{"formula": "the reaction WOCl2* → WOCl* + Cl* on W(110)", "xc": "harmonic transition-state theory on r2SCAN+rVV10//rev-vdW-DF2", "remark": "the same calculation in rev-vdW-DF2 missed its lab check on barriers", "log10 of the forward rate constant in s⁻¹ at 200 °C": 9.9, "log10 of the forward rate constant in s⁻¹ at 300 °C": 10.4, "log10 of the forward rate constant in s⁻¹ at 400 °C": 10.7, "log10 of the reverse reaction rate per site in s⁻¹ at unit coverages and 300 °C": 2.9}
{"formula": "gas-phase dissociation MgCp(SMe) → MgCp + SMe", "xc": "PBE0-D3(BJ)//ωB97X-D3(BJ)", "remark": "not checked against measurements", "bond dissociation energy at 0 K [eV]": 3.14}
{"formula": "gas-phase ion-pair formation e⁻ + SH(NEtMe) → S(NEtMe)⁺ + H⁻ + e⁻", "xc": "CCSD(T)//ωB97X-D3(BJ)", "remark": "not checked against measurements", "thermochemical reaction threshold ΔE(0 K) [eV]": 9.71}
{"formula": "Si(111), with one CH3 on each top Si atom", "case": "recoil ejection of CH3 from the surface, center-of-mass impulse on CH3 along the outward normal, with its C atom 0.40 Å below the highest atom and 1 C-Si bond to the substrate, cell area 1.15 nm², T = 0 K", "xc": "r²SCAN", "remark": "Bader's method divides the host's own bonds unreliably", "average net atomic charge (Bader) per Si atom bonded to it before the recoil is applied [e]": 0.59}
{"formula": "SiO2 in non-crystalline form", "case": "reaction Si-O + HCl → Si-Cl + H-O of one molecule with one Si-O bond, for one 1.63 Å Si–O bond chosen for its low-energy transition state, attacked Si coordinated by 4 O, leaving O by 2 Si, Si–O–Si angle 122°", "xc": "PBE0-D3(BJ) on r2SCAN+rVV10 geometries", "remark": "the same calculation in r2SCAN+rVV10 missed its lab check on reaction energies; a learned potential made the glass", "overall reaction energy from the free gas molecule and guest-free glass to the product (negative if downhill) [eV]": 0.40}
{"formula": "the aqueous cleavage of the In-N bond of [In(OH)3-NH2]⁻ (a cluster model of InN in an alkali) by water", "case": "3 further explicit waters, in pure water, hydrolysis", "xc": "ωB97M-V/C-PCM//B3LYP-D4", "remark": "this method missed its lab check; the metal has fewer neighbors than in many solids, so may react far more easily than its film; the metal may hold too few waters; ωB97M-V's barriers on metals are below measured ones", "effective activation Gibbs energy at 25 °C (maximum rise above the lowest preceding minimum, reactants included) [kJ/mol]": 24.8, "lg(k/s⁻¹) per bond from Eyring theory in pure H2O at 25 °C": 8.5}
{"formula": "gaseous TaCl2(NMe2)", "case": "name: dichloro(dimethylamido)tantalum", "xc": "ωB97M-V//ωB97X-D3(BJ)", "remark": "a ground state's spin is unsure; spin-contaminated", "ground-state spin multiplicity (2S + 1)": 1}
{"formula": "am-InGaZnO4", "case": "Zn atom (bonded to 4 O; 3.88 Å from the defect) (the lower in shift of 2 such) at an O vacancy holding one H (charge -1; as H on metal; the missing O was bonded to 1 In and 3 Ga; nearest metals Ga at 2.0 Å, Ga at 2.2 Å, Ga at 2.5 Å, In at 2.5 Å and In at 2.9 Å)", "xc": "r²SCAN", "remark": "not checked against measurements; a learned potential made the glass; metals trap two of the electrons, and in HSE06 such forms are almost never as stable as charge +1; without the cell's charged background, about 0.2 eV higher per unit of positive charge; with the core hole its sign may differ", "initial-state Zn 1s core-level shift (CLS) from the mean Zn binding energy in the defect-free film [eV]": -0.03, "initial-state Zn 1s core-level binding energy shift relative to the same atom in the defect-free structure [eV]": -0.22}
{"formula": "gas-phase dissociation C2H3F → CH2=CF + H", "case": "parent molecule: fluoroethylene", "xc": "ωB97M-V//ωB97X-D3(BJ)", "remark": "not checked against measurements", "bond dissociation energy at 0 K [eV]": 4.80}
{"formula": "Zr2CS MAX phase", "sg": "P63/mmc, #194", "case": "crystal structure from r2SCAN", "xc": "r2SCAN + Boltzmann transport with a constant mean free path", "remark": "not checked against measurements", "three-axis average of the transverse orbital MR at a field-mean free path product of 100 T nm [%]": 3.2, "three-axis average of the transverse orbital MR at a field-mean free path product of 1000 T nm [%]": 100, "orbital Δρ/ρ (B ∥ I, three-axis average, Bℓ = 100 T nm) [%]": 1.4, "orbital Δρ/ρ (B ∥ I, three-axis average, Bℓ = 1000 T nm) [%]": 25}
{"formula": "sinoite (Si2N2O)", "case": "Sn_{Si}, charge -1, spin 1/2, about C1 symmetry, nucleus: Si with 1 O at 1.64 Å and 3 N at 1.66 to 1.72 Å, 3.09 Å from the atom with the most spin", "xc": "DD-PBE0 on HSE06 geometries", "remark": "this charge is never the stable one", "Voronoi atomic spin population ρ [electrons]": 0.005}
{"formula": "reaction Ru(cymene)(tmm)* + O* → Ru(cymene)* + CH2C(CH2)CH2O* on Ru(0001) precovered with 7.5 O per nm²", "case": "1.59 nm² cell, cymene: p-cymene, tmm: trimethylenemethane", "xc": "optB88-vdW//rev-vdW-DF2", "remark": "the same calculation in rev-vdW-DF2 missed its lab check on clean surfaces' barriers; the clean surface's value is doubtful; only an estimate, as no saddle converged; the clean surface's cell may differ in width", "ΔETS relative to the clean surface (gas-phase reference for both) [eV]": 0.39}
{"formula": "Au_6 cluster adsorbed on a freestanding MoS2 monolayer with a top-side S vacancy concentration of 1/16", "case": "unreacted on the surface", "xc": "HSE06+D3(BJ)//r2SCAN+rVV10", "remark": "the same calculation in r2SCAN+rVV10 missed its lab check; only one of the forms has an atom in the vacancy; the flat form isn't level", "energy of the heaped or upright form less the flat-lying form [eV]": -1.50}
{"formula": "single Ir adatom at an Sb-substituted A-type step of Ir(111), with every second edge atom replaced by Sb", "xc": "GGA-PBEsol", "remark": "the same calculation in r2SCAN+rVV10 missed its lab check on metal adatoms; the adatom is metastable, as it's lower once it enters or rearranges the surface; the added element's arrangement is assumed", "E_ads at the step foot (vs. free atom, negative = bound) [eV]": -7.345}
{"formula": "tetragonal P42/nmc phase of ZrO2 with Ge on 3.12% of the cation sublattice and charge-uncompensated vacancies on 3.12% of the O sublattice", "case": "fully relaxed Zr31GeO62 supercell, one special quasi-random structure", "xc": "r²SCAN", "remark": "the same calculation in r2SCAN+rVV10 missed its lab check", "energy above the polar orthorhombic phase (Pca2_1) [meV per formula unit]": 10.2}
{"formula": "fluorinated hexagonal wurtzite (P6_3mc) ZnO(10-10) with 11.9 F/nm²", "case": "ligand transfer F* + HI → I* + HF, which hands I to a top Zn atom (originally bonded to 4 F and 1 O), cell area 1.34 nm²", "xc": "r2SCAN+rVV10", "remark": "this method missed its lab check on barriers; the surface is metastable, as it has a lower form", "reaction barrier with respect to the adsorbed reactant [eV]": 0.07, "ΔETS (relative to the separated reactants) [eV]": -0.37, "reverse activation barrier relative to the adsorbed products [eV]": 0.69, "Ea,overall (largest rise from any state to a later one, incl. desorption) [eV]": 0.26}